SiO₂(101) surface (α-cristobalite) bearing 4.9 OH/nm² as single silanols, reaction O-Hf(C5H5)(NMe2)2* + O3 → O-Hf(C5H5)(NMe2)(NMeCH2-OOOH)* (oxidant's insertion; following O-H* + HfCp(NMe2)3 → O-Hf(C5H5)(NMe2)2* + HNMe2; the grafted Hf is bonded to one O of the surface), cell cross-section 1.63 nm² parallel to the surface by HSE06-D3(BJ)//r2SCAN+rVV10 (remark: not checked against measurements; an electron probably moves on adsorption; the surface has already gained unpaired spins) => adsorption energy prior to reaction, negative for binding -0.78 eV
Si₀.₅Ge₀.₅(100)-(2×1) with one Cl per dimer atom, etch step (*Ge)(*Si)SiCl2 + Cl2(g) → (*Si)SiCl3 + *GeCl (Cl2 breaking the Si-Ge back bond; once the site has reacted with 1 Cl2), simulation cell with a 1.22 nm² cross-section parallel to the surface by rev-vdW-DF2//r2SCAN+rVV10 (remark: not checked against measurements; includes the strain of a crowded layer; one random arrangement of the alloy) => pre-reaction adsorption energy, negative for a bound state -0.18 eV, reaction energy relative to the separated reactants -1.65 eV
clean GaAs(001) with α-type c(4×4) reconstruction, reaction Al(CH3)3(g) → Al(CH3)2* + CH3* (dissociative adsorption; Al(CH3)2 goes to the As atom and CH3 to the Ga atom) at the two atoms of one dimer (bare Ga and bare As), central dimer of the block, 1.28 nm² surface cell by r2SCAN+rVV10 (remark: not checked against measurements) => adsorption energy prior to reaction, negative for binding -0.97 eV, reaction energy from separated reactants to product -1.26 eV
Si(100)-(2×1) passivated with one Cl per dimer atom (two per dimer), etch step Cl2(g) → Cl (near the surface, with no covalent bond to it) + Cl (on a further Si), with none of the surface's bonds parted (the first reaction of Cl2 near the Si-Ge back bond of (*Ge)SiCl3; once the site has reacted with 2 Cl2; Ge in place of two of the site's Si neighbours), simulation cell with a 1.18 nm² cross-section parallel to the surface by RPBE//r2SCAN+rVV10 (remark: not checked against measurements; includes the strain of a crowded layer) => pre-reaction adsorption energy, negative for a bound state 0.12 eV
OH-terminated α-Al₂O₃(0001) with a bridging-OH coverage of 15.3 per nm², reaction O-AlMe2* + O3 → O-AlMe(CH2-OOOH)* (oxidant's insertion; following O-H* + AlMe3 → O-AlMe2* + CH4; the grafted Al is bonded to one O and one OH of the surface), cell cross-section 1.37 nm² parallel to the surface by r2SCAN+rVV10 (remark: not checked against measurements; an electron probably moves on adsorption; its electronic state is in doubt; the surface has already gained unpaired spins) => adsorption energy prior to reaction, negative for binding -1.01 eV
β-ZrF₄ (1̄11) surface, ligand transfer F* + BCl3 → Cl* + BFCl2, which hands Cl to a top Zr atom (originally bonded to 6 F), simulation cell with a 1.80 nm² cross-section parallel to the surface by HSE06-D3(BJ)//r2SCAN+rVV10 (remark: not checked against measurements) => pre-reaction adsorption energy, negative for a bound state -0.53 eV, ΔE_rxn (separated reactants → separated products) -0.35 eV, ΔE from separated reactants to adsorbed products, prior to desorption -0.79 eV, E_des(product) 0.44 eV
Ge(100)(2×1) with two H atoms per dimer (one on each Ge), etch step (*Ge)GeF3 + H2O(g) → *GeH + GeF3(OH)(g) (H2O breaking the last Ge-Ge back bond; once the site has reacted with 2 HF), computational cell spanning 1.28 nm² in the surface plane by r2SCAN+rVV10 (remark: not checked against measurements) => pre-reaction adsorption energy (negative = favorable) -0.37 eV
bare AlAs(110), reaction Al(CH3)3(g) → Al(CH3)2* + CH3* (dissociative adsorption; Al(CH3)2 goes to the As atom and CH3 to the Al atom) at two bonded surface atoms (bare Al and bare As), cell cross-section 1.36 nm² parallel to the surface by rev-vdW-DF2//r2SCAN+rVV10 (remark: not checked against measurements) => adsorption energy prior to reaction, negative for binding -1.28 eV, reaction energy from separated reactants to product -1.39 eV
clean (101̄0) surface of AlN, etch step Cl2(g) → Cl (on 1 Al and 1 N) + Cl (on 1 Al) (Cl2 breaking its Cl-Cl bond), simulation cell with a 0.93 nm² cross-section parallel to the surface by ωB97M-V//r2SCAN+rVV10 (remark: not checked against measurements) => pre-reaction adsorption energy, negative for a bound state -0.62 eV, reaction energy relative to the separated reactants -3.15 eV
pristine TiO₂-terminated (001) facet of SrTiO₃ in its tetragonal phase, etch step *TiF + HF(g) → *TiF-F + H (on 1 O) (HF splitting its H-F bond; once the site has reacted with 1 HF), simulation cell with a 1.21 nm² cross-section parallel to the surface by HSE06-D3(BJ)//r2SCAN+rVV10 (remark: not checked against measurements) => pre-reaction adsorption energy, negative for a bound state -0.94 eV
hydroxylated hexagonal La2O3(0001), with 10.0 OH per nm², reaction O-H* + Ta(NtBu)(NEt2)3 → O-Ta(NtBu)(NEt2)2* + HNEt2 (first ligand exchange), 1.20 nm² cell by ωB97M-V//r2SCAN+rVV10 (remark: not checked against measurements) => adsorption energy prior to reaction, negative for binding -1.70 eV, ΔE_rxn from the separated reactants to the separated products -2.08 eV, ΔE_rxn from the separated reactants to the separated products, at the most favourable site found -2.33 eV, energy of the adsorbed products relative to the separated reactants, before desorption -1.42 eV
H-precovered Si(001)-(2×1), reaction site excepted, with one P atom as the nearest non-bonded top-layer neighbour of like type, reaction SiHCl3(g) → SiHCl2* + Cl* (dissociative adsorption) at the two atoms of one dimer (bare Si and bare Si), P not H-terminated, 2.36 nm² slab cell by RPBE//r2SCAN+rVV10 (remark: not checked against measurements) => adsorption energy prior to reaction, negative for binding 0.12 eV, reaction energy from separated reactants to product -1.54 eV
(101̄4)-oriented NiCl₂ surface, ligand transfer Cl* + HCOOH → HCOO* + HCl, which hands HCOO to a top Ni atom (originally bonded to 5 Cl), simulation cell with a 1.44 nm² cross-section parallel to the surface by ωB97M-V//r2SCAN+rVV10 (remark: not checked against measurements) => pre-reaction adsorption energy, negative for a bound state -0.97 eV, ΔE_rxn (separated reactants → separated products) 0.36 eV, ΔE from separated reactants to adsorbed products, prior to desorption 0.06 eV, E_des(product) 0.30 eV
bare Ir(111), etch step O2(g) → O (on 1 Ir) + O (on 3 Ir) (O2 breaking its O-O bond), 1.02 nm² cell by r2SCAN+rVV10 (remark: not checked against measurements) => pre-reaction adsorption energy, negative for a bound state -1.37 eV, reaction energy relative to the separated reactants -2.57 eV
HfF4(-111), ligand transfer F* + Hhfac → hfac* + HF, which hands hfac to a top Hf atom (originally bonded to 6 F), 1.78 nm² cell by RPBE//r2SCAN+rVV10 (remark: not checked against measurements) => pre-reaction adsorption energy, negative for a bound state 0.56 eV, ΔE_rxn (separated reactants → separated products) 0.54 eV, ΔE from separated reactants to adsorbed products, prior to desorption 0.40 eV, E_des(product) 0.15 eV
β-Si3N4(0001) with 6.0 F and 6.0 NH per nm², ligand transfer F* + Sn(acac)2 → acac* + SnF(acac), which hands acac to a top Si atom (originally bonded to 3 N and 1 F), 1.50 nm² cell by rev-vdW-DF2//r2SCAN+rVV10 (remark: not checked against measurements) => pre-reaction adsorption energy, negative for a bound state -0.60 eV, ΔE from separated reactants to adsorbed products, prior to desorption -0.13 eV, reaction energy from the separated reactants to the separated products, in the surface's lowest form found 0.35 eV
monoclinic ZrO₂(1̄11) with a bridging hydroxyl coverage of 4.5 OH/nm², reaction OH* + MeSO3H → O3SMe* + H2O (surface group's replacement), cell cross-section 1.33 nm² parallel to the surface by r2SCAN+rVV10 (remark: not checked against measurements) => adsorption energy prior to reaction, negative for binding -1.29 eV
bare amorphous HfO₂ surface, etch step *HfF + HF(g) → *HfF-F + H (on 1 O) (HF splitting its H-F bond; once the site has reacted with 1 HF), simulation cell with a 1.19 nm² cross-section parallel to the surface by RPBE//r2SCAN+rVV10 (remark: not checked against measurements; one patch of a glass that a learned potential made) => pre-reaction adsorption energy, negative for a bound state -0.17 eV, reaction energy relative to the separated reactants 0.28 eV
otherwise H-saturated 4H-SiC(0001), reaction H(g) + CH3* → CH4(g) (abstraction by a radical) at a surface Si atom, next to an H-covered Si atom, in-plane cell area 0.98 nm² by RPBE//r2SCAN+rVV10 (remark: not checked against measurements) => adsorption energy prior to reaction, negative for binding 0.02 eV, ΔE_rxn from the separated reactants to the separated products -1.38 eV, energy of the adsorbed products relative to the separated reactants, before desorption -1.35 eV, energy required to desorb the gaseous product -0.03 eV
non-crystalline AlF₃, ligand transfer F* + SiCl4 → Cl* + SiFCl3, which hands Cl to a top Al atom (originally bonded to 5 F), simulation cell with a 1.39 nm² cross-section parallel to the surface by ωB97M-V//r2SCAN+rVV10 (remark: not checked against measurements; one site of one small amorphous model) => pre-reaction adsorption energy, negative for a bound state -0.71 eV, ΔE_rxn (separated reactants → separated products) -0.23 eV, ΔE from separated reactants to adsorbed products, prior to desorption -0.67 eV, E_des(product) 0.45 eV
GaF3(01-12) at its fivefold site, ligand transfer F* + AlCl(CH3)2 → CH3* + AlFCl(CH3), which hands CH3 to a top Ga atom (originally bonded to 5 F), 2.01 nm² cell by rev-vdW-DF2//r2SCAN+rVV10 (remark: not checked against measurements) => pre-reaction adsorption energy, negative for a bound state -2.00 eV, ΔE_rxn (separated reactants → separated products) -0.55 eV, ΔE from separated reactants to adsorbed products, prior to desorption -2.50 eV, E_des(product) 1.95 eV
hydroxylated rutile SnO₂(110) with 4.7 terminal OH and 4.7 μ-OH per nm², reaction O-H* + SnCl4 → O-SnCl3* + HCl (first ligand exchange), cell cross-section 1.29 nm² parallel to the surface by ωB97M-V//r2SCAN+rVV10 (remark: not checked against measurements; sensitive to the slab's thickness) => adsorption energy prior to reaction, negative for binding -1.09 eV, ΔE_rxn from the separated reactants to the separated products 0.13 eV, ΔE_rxn from the separated reactants to the separated products, at the most favourable site found -0.11 eV, energy of the adsorbed products relative to the separated reactants, before desorption -0.28 eV, energy required to desorb the gaseous product 0.41 eV